Simulation summary

With PBEsol+SOC, we obtain for trigonal CuSrLiF6 in P312, no. 149 a theoretical band gap of 1.07 eV.
Calculations on orthorhombic Al9WNbTi in Fmm2, no. 42 with SG4 yield a theoretical band gap of 0.00 eV.
Calculations on tetragonal ordered Ti0.2Zr0.8 in I4/m, no. 87 with TM yield a theoretical band gap of 0.00 eV.
With M08-SO, we obtain for SrBaSeTe in R3m a theoretical band gap of 4.00 eV.